Calculated properties

AlHBr2 adsorbed on Al-terminated Al3Ta(110) by rev-vdW-DF2 => change in zero-point vibrational energy (ZPVE) upon adsorption 0.03 eV, Bader charge on the adsorbate (net) -0.97 e, adsorption-induced work function change at a coverage of one adsorbate per 1.4 nm² 0.31 eV, highest harmonic vibrational frequency of the adsorbate 1268 cm⁻¹
InMe3 adsorbed on bare Si(100), with buckled dimers (p(2×2)), coverage 0.85 per nm², intact by RPBE-D3//r2SCAN+rVV10 (remark: the same calculation in r2SCAN+rVV10 missed its lab check; at best metastable, as a reacted form is lower in r2SCAN+rVV10) => E_ads (negative for stable adsorption) -0.46 eV
amorphous phase of In-Ga-Zn-O with 2:1:2 cation stoichiometry, In atom (bonded to 4 O; 2.44 Å from the defect) at interstitial H (charge +1; as a hydroxyl; nearest metals Ga at 2.4 Å, In at 2.4 Å, In at 2.7 Å, Zn at 2.8 Å and Zn at 3.0 Å) by r²SCAN (remark: not checked against measurements; a learned potential made the glass; without the cell's charged background, about 0.2 eV higher per unit of positive charge; with the core hole its sign may differ) => In 1s binding energy shift without final-state effects, relative to the In average in the defect-free film 0.39 eV, change in the atom's initial-state In 1s binding energy on introducing the defect 0.45 eV
nickel silicide (Ni₃Si) in Pm-3m, interstitial oxygen atom, most stable site, O next to 1 Si and 3 Ni, O taken from O2 gas by RPBE on rescaled r2SCAN geometries (remark: not checked against measurements) => solution energy without ZPE correction 1.27 eV, solution energy including r2SCAN zero-point energy 1.34 eV